First-principles data

K–W pair (neutral atoms, isolated), pair energy minus the sum of the isolated-atom energies, lowest state found by scalar-relativistic ωB97M-V (remark: not checked against measurements) -> energy relative to the separated atoms at R = 0.3 Å 8082.6 eV, energy relative to the separated atoms at R = 0.35 Å 5399.2 eV, energy relative to the separated atoms at R = 0.4 Å 3717.5 eV, energy relative to the separated atoms at R = 0.45 Å 2606.0 eV, energy relative to the separated atoms at R = 0.5 Å 1868.6 eV, energy relative to the separated atoms at R = 0.6 Å 1031.8 eV
Si–Hg pair (neutral atoms, isolated), pair energy minus the sum of the isolated-atom energies, lowest state found by scalar-relativistic LDA (remark: not checked against measurements) -> energy relative to the separated atoms at R = 0.6 Å 900.3 eV, energy relative to the separated atoms at R = 0.7 Å 538.1 eV, energy relative to the separated atoms at R = 0.8 Å 335.5 eV, energy relative to the separated atoms at R = 0.9 Å 209.8 eV, energy relative to the separated atoms at R = 1 Å 131.1 eV, energy relative to the separated atoms at R = 1.1 Å 82.64 eV
Te–Au pair (neutral atoms, isolated), pair energy minus the sum of the isolated-atom energies, lowest state found by scalar-relativistic LDA (remark: not checked against measurements) -> energy relative to the separated atoms at R = 0.4 Å 8778.6 eV, energy relative to the separated atoms at R = 0.45 Å 6126.0 eV, energy relative to the separated atoms at R = 0.5 Å 4429.3 eV, energy relative to the separated atoms at R = 0.6 Å 2480.4 eV, energy relative to the separated atoms at R = 0.7 Å 1432.3 eV, energy relative to the separated atoms at R = 0.8 Å 853.5 eV
Cr–Au pair (neutral atoms, isolated), pair energy minus the sum of the isolated-atom energies, lowest state found by scalar-relativistic LDA (remark: not checked against measurements) -> energy relative to the separated atoms at R = 0.3 Å 10449.0 eV, energy relative to the separated atoms at R = 0.35 Å 6950.3 eV, energy relative to the separated atoms at R = 0.4 Å 4727.7 eV, energy relative to the separated atoms at R = 0.45 Å 3317.5 eV, energy relative to the separated atoms at R = 0.5 Å 2395.5 eV, energy relative to the separated atoms at R = 0.6 Å 1311.8 eV
S–Ga pair (neutral atoms, isolated), pair energy minus the sum of the isolated-atom energies, lowest state found by scalar-relativistic CCSD(T) (remark: not checked against measurements) -> energy relative to the separated atoms at R = 0.2 Å 9372.2 eV, energy relative to the separated atoms at R = 0.25 Å 5840.3 eV, energy relative to the separated atoms at R = 0.3 Å 3776.0 eV, energy relative to the separated atoms at R = 0.35 Å 2540.5 eV, energy relative to the separated atoms at R = 0.4 Å 1782.7 eV, energy relative to the separated atoms at R = 0.45 Å 1299.9 eV
Be–K pair (neutral atoms, isolated), pair energy minus the sum of the isolated-atom energies, lowest state found by scalar-relativistic ωB97M-V (remark: not checked against measurements) -> energy relative to the separated atoms at R = 2.2 Å 1.412 eV, energy relative to the separated atoms at R = 2.4 Å 0.894 eV, energy relative to the separated atoms at R = 2.6 Å 0.443 eV, energy relative to the separated atoms at R = 2.8 Å 0.161 eV, energy relative to the separated atoms at R = 3 Å 0.008 eV
an isolated pair of neutral N and Ta atoms, lowest electronic state found, relative to the separate atoms by scalar-relativistic LDA (remark: not checked against measurements) -> energy relative to the separated atoms at R = 0.2 Å 8076.9 eV, energy relative to the separated atoms at R = 0.25 Å 4918.8 eV, energy relative to the separated atoms at R = 0.3 Å 3196.7 eV, energy relative to the separated atoms at R = 0.35 Å 2144.6 eV, energy relative to the separated atoms at R = 0.4 Å 1475.6 eV, energy relative to the separated atoms at R = 0.45 Å 1043.6 eV
Zr–Ta pair (neutral atoms, isolated), pair energy minus the sum of the isolated-atom energies, lowest state found by scalar-relativistic MP2 (remark: not checked against measurements) -> energy relative to the separated atoms at R = 0.9 Å 352.9 eV, energy relative to the separated atoms at R = 1 Å 213.5 eV